Task: estimate the r2SCAN+rVV10 result for a La₂SiO₅(100) (P2₁/c)/BiVO₄(010) (C2/c) stack.
Answer: work of separation W_sep 1.01 J/m^2, minimum interfacial distance 2.21 angstrom and interfacial dipole shift -1.86 eV